First-principles data

1. the transition state of the gas-phase protolysis W(OH)3Br2 + H2O → W(OH)4Br + HBr, doublet path, step 1 of 2: ωB97X-D3(BJ) d(W–Br) for the bond broken by the reaction 3.77 Å, W-Br MBO (bond broken on reaction) 0.11, d(H–O) for the bond broken by the reaction 1.04 Å, H-O MBO (bond broken on reaction) 0.76, distance between the W and O atoms that become bonded in the reaction 2.15 Å, MBO of the W–O bond that forms in the reaction 0.48